Calculated properties

compound  space group  case  method  remark  ΔH_f [eV atom⁻¹]  measured
monoclinic Cd3PbS2Se2  Pm, no. 6  -  PBEsol+D3(BJ)  doubtful: it includes the strain energy of another functional's geometry  -0.44  -
hexagonal CdIn2O6Sn  P-6m2, no. 187  -  GGA-PBE  -  -1.29  -
tetragonal AuBi2Ga  P4/mmm, no. 123  -  vdW-DF-cx  -  0.11  -
cubic Cu2TaTi  Fm-3m, no. 225  -  r²SCAN  -  0.09  -
rhombohedral Pb2S2Ti3  R-3m, no. 166  -  SCAN  doubtful: it includes the strain energy of another functional's geometry  -0.74  -
orthorhombic Hg4SSe2Te  Amm2, no. 38  -  LDA  -  -0.17  -
trigonal Ni3SSe2  P3m1, no. 156  -  r²SCAN  doubtful: it includes the strain energy of another functional's geometry  -0.27  -
B1 CHf  -  -  LDA  -  -1.03  formation enthalpy -230.1 kJ/mol (298 K)
cubic CO4Si  F-43m, no. 216  -  PW91  doubtful: it includes the strain energy of another functional's geometry  -1.66  -
trigonal AlBN6Sc4  P3m1, no. 156  -  GGA-PBEsol  -  -1.32  -
monoclinic O6SnSr2Ti  C2/m, no. 12  -  SevenNet-0+D3(BJ) (machine-learned potential)  -  -2.83  -
monoclinic ordered TiSi0.25Ge0.75  Cm, no. 8  -  GGA-PBEsol  -  -0.50  -
ScB5P  P4mm  -  GGA-PBE  -  0.04  -
trigonal Hg3SSeTe  P3m1, no. 156  -  LDA  -  -0.21  -
Ruddlesden-Popper Sr2ZrO4  I4/mmm  -  WC  doubtful: it includes the strain energy of another functional's geometry  -3.41  -
orthorhombic Al5As6In  Pmm2, no. 25  -  GGA-PBEsol  -  -0.39  -
tetragonal O4Pb2Ru  I4/mmm, no. 139  -  SevenNet-l3i5 (machine-learned potential)  -  -0.95  -
monoclinic ordered Ga0.5Sc0.5N  Cm, no. 8  -  MACE-MPA-0+D3(BJ) (machine-learned potential)  -  -1.15  -
trigonal HgPbTe2  P3m1, no. 156  -  rev-vdW-DF2  -  -0.06  -
monoclinic ordered PdSi0.25Ge0.75  Pm, no. 6  -  MACE-MPA-0 (machine-learned potential)  -  -0.48  -
orthorhombic ordered Mg0.5Zn0.5Se  Cmmm, no. 65  -  SevenNet-l3i5 (machine-learned potential)  -  -0.93  -
rhombohedral S3Sb2  R-3m, no. 166  -  vdW-DF-cx  -  -0.41  S3Sb2 (amorphous, orange): formation enthalpy -36 kcal/mol (298 K)
monoclinic Br3OSb  C2/m, no. 12  -  r²SCAN  doubtful: it includes the strain energy of another functional's geometry  -0.76  -
rhombohedral AgAs2Sn2  R-3m, no. 166  -  r²SCAN  -  0.02  -
tetragonal BiGeSbSe4  I-4m2, no. 119  -  GGA-PBE  -  -0.19  -
Ga2Al2PSb3  Pm  -  MACE-MPA-0 (machine-learned potential)  -  -0.21  -
monoclinic MnSi2V  P21, no. 4  -  GGA-PBE  doubtful: it includes the strain energy of another functional's geometry  -0.42  -
monoclinic CuNiS2Se2  P2/m, no. 10  -  PET-OMat-S (machine-learned potential)  -  -0.15  -
tetragonal Hg2Na3  P4/mbm, no. 127  -  r²SCAN  doubtful: it includes the strain energy of another functional's geometry  -0.20  Hg2Na3 (P42/mnm): formation enthalpy -96 kJ/mol, or -0.2 eV/atom (298 K)
BiGaS3  -  free-standing 2D crystal  GGA-PBEsol  -  -0.41  -
orthorhombic AsMgScTa  Pmmn, no. 59  -  PET-OMAD-S (machine-learned potential)  -  -0.13  -
orthorhombic CoFe2Ni2Pt3  Pmm2, no. 25  -  MACE-MPA-0 (machine-learned potential)  -  -0.18  -